Calculated properties

We ran LDA on F6 Hf1 Ti1 [Fm-3m, No. 225] and found that its density of states within about 0.2 eV of the Fermi level is 0.703 states/eV per atom, its spin polarisation near the Fermi level is 99.98 % and its largest spin moment on one atom is 1.375 μB.